Q: What does PBEsol ΔSCF on r2SCAN+rVV10 geometries give for a surface Mo atom (bonded to H, O and 10 Mo; 1.2 Å below the adsorbate-free surface's top heavy atom) beside reacted HexSH (split into C6H13S (on Mo) and H (on Mo)) on Mo(110), with half a layer of O in threefold hollows (2×1) (coverage 0.89 per nm²) (remark: its lab check passed, but had no case like this; other products may be lower)?
A: The BE(Mo 3d5/2) relative to the Fermi edge with single-line experimental calibration is 228.01 eV and the Mo 3d5/2 binding energy shift relative to the substrate peak is 0.11 eV.